Simulation summary

Stillinger-Weber (force field) gives Zn4HgS2Te3 (Cm) a lowest Γ-point phonon frequency excluding acoustic modes (imaginary reported as negative) of 53.97 1/cm.
PBEsol gives CrGa3 (I4/mmm, #139) (remark: not the ground state) a lowest Γ-point phonon frequency excluding acoustic modes (imaginary reported as negative) of 85.56 1/cm.
PBEsol predicts that ordered Zr0.75Hf0.25O2 (Pmm2, #25) (+4.5% shear deformation between [100] and [010]) has a lowest Γ-point phonon frequency excluding acoustic modes (imaginary reported as negative) of 82.74 1/cm, a mean high-frequency relative permittivity of 5.493 and a mean long-wavelength refractive index of 2.344.
MACE-MPA-0 (machine-learned potential) gives ZnSnCl6 (P312, #149) a lowest Γ-point phonon frequency excluding acoustic modes (imaginary reported as negative) of 48.79 1/cm.
PBEsol predicts that Pt2PbGe2 (P63/mmc, #194) has a lowest Γ-point phonon frequency excluding acoustic modes (imaginary reported as negative) of 33.68 1/cm.
PET-MAD-S 1.6 (machine-learned potential) predicts that Zr5W2 (R-3m) has a lowest Γ-point phonon frequency excluding acoustic modes (imaginary reported as negative) of 43.37 1/cm.
PBEsol gives MgNa2SnTe4 (I-4, #82) a lowest Γ-point phonon frequency excluding acoustic modes (imaginary reported as negative) of 27.79 1/cm, a mean high-frequency relative permittivity of 6.415 and a mean long-wavelength refractive index of 2.533.
MACE-MPA-0 (machine-learned potential) predicts that PbCu2O2 (I41/amd, #141) has a lowest Γ-point phonon frequency excluding acoustic modes (imaginary reported as negative) of -166.8 1/cm.
PBEsol gives Rb2TlAuH6 (Fm-3m, #225) a lowest Γ-point phonon frequency excluding acoustic modes (imaginary reported as negative) of 77.28 1/cm.
PBEsol predicts that Mg3Cu4Al (I4/mmm, #139) has a lowest Γ-point phonon frequency excluding acoustic modes (imaginary reported as negative) of 55.65 1/cm.
MACE-MPA-0 (machine-learned potential) gives Sc2Pd3ZnSi4 (P-4m2, #115) a lowest Γ-point phonon frequency excluding acoustic modes (imaginary reported as negative) of 67.98 1/cm.
PET-OMAD-S (machine-learned potential) predicts that Cd2Sn4Se5Te (P3m1, #156) has a lowest Γ-point phonon frequency excluding acoustic modes (imaginary reported as negative) of 32.61 1/cm.
MACE-MPA-0 (machine-learned potential) predicts that V3AlN (Cmcm, #63) has a lowest Γ-point phonon frequency excluding acoustic modes (imaginary reported as negative) of 118.7 1/cm.
r²SCAN gives Sc3AsS3 (P21/m, #11) a lowest Γ-point phonon frequency excluding acoustic modes (imaginary reported as negative) of 66.46 1/cm.
PBEsol gives Pd2Ga3 (P63/mmc, #194) a lowest Γ-point phonon frequency excluding acoustic modes (imaginary reported as negative) of 66.73 1/cm.
PBEsol predicts that Co4MgIn3 (P4/mmm) has a lowest Γ-point phonon frequency excluding acoustic modes (imaginary reported as negative) of 79.38 1/cm.
PBEsol predicts that Nb4W2CoNi (R-3m, #166) has a lowest Γ-point phonon frequency excluding acoustic modes (imaginary reported as negative) of 101.9 1/cm.
SevenNet-0 (machine-learned potential) gives CoAl5 (P-62m) a lowest Γ-point phonon frequency excluding acoustic modes (imaginary reported as negative) of 132.2 1/cm.
PET-MAD-S 1.6 (machine-learned potential) predicts that Mo2TiSiC4 (P3m1, #156) has a lowest Γ-point phonon frequency excluding acoustic modes (imaginary reported as negative) of 83.49 1/cm.
PBEsol gives fluorite ZrO2 a lowest Γ-point phonon frequency excluding acoustic modes (imaginary reported as negative) of 247.4 1/cm, a mean high-frequency relative permittivity of 5.848, a mean long-wavelength refractive index of 2.418 and a Δn (n_e − n_o) of 0.000. As measured, ZrO2 (Fm-3m) has an electronic permittivity of 4.8 (cubic) and a refractive index of 2.15 (cubic, probably yttria-stabilised). As measured, ZrO2 (phase not stated) has a size of the birefringence of 0.07.
MACE-MPA-0 (machine-learned potential) gives TiSi (Cmmm, #65) a lowest Γ-point phonon frequency excluding acoustic modes (imaginary reported as negative) of 147.7 1/cm.
LDA predicts that rock-salt YN (Fm-3m, #225) (+1.6% biaxial strain parallel to (110), zero out-of-plane strain) has a lowest Γ-point phonon frequency excluding acoustic modes (imaginary reported as negative) of 143.8 1/cm.
MACE-MPA-0 (machine-learned potential) gives PdAg6Au2In3 (P3m1, #156) a lowest Γ-point phonon frequency excluding acoustic modes (imaginary reported as negative) of 22.35 1/cm.
PBEsol predicts that SnGe3Si6 (Imm2) has a lowest Γ-point phonon frequency excluding acoustic modes (imaginary reported as negative) of 51.75 1/cm.
SevenNet-0 (machine-learned potential) gives Ti3Ir (Fm-3m, #225) (remark: not the ground state) a lowest Γ-point phonon frequency excluding acoustic modes (imaginary reported as negative) of 94.08 1/cm.
HSE06 gives Ca2PdGa3Al4 (P-4m2) a lowest Γ-point phonon frequency excluding acoustic modes (imaginary reported as negative) of 57.82 1/cm.
PET-OMat-S (machine-learned potential) predicts that Ti3Pb5 (Pmmm, #47) has a lowest Γ-point phonon frequency excluding acoustic modes (imaginary reported as negative) of -33.18 1/cm.
PBEsol predicts that ordered Hf0.5Zr0.5Ni2 (F-43m, #216) has a lowest Γ-point phonon frequency excluding acoustic modes (imaginary reported as negative) of 91.08 1/cm.
EAM (force field) gives AuCu2Al (F-43m, #216) a lowest Γ-point phonon frequency excluding acoustic modes (imaginary reported as negative) of 117.8 1/cm.
PBEsol gives TlUF6 (R-3) a lowest Γ-point phonon frequency excluding acoustic modes (imaginary reported as negative) of 28.39 1/cm.
PET-OMat-S (machine-learned potential) gives MnMo3Ga4 (P4/mmm, #123) (remark: not the ground state) a lowest Γ-point phonon frequency excluding acoustic modes (imaginary reported as negative) of 66.82 1/cm.
PBEsol gives MgSnBr6 (P312, #149) a lowest Γ-point phonon frequency excluding acoustic modes (imaginary reported as negative) of 51.41 1/cm.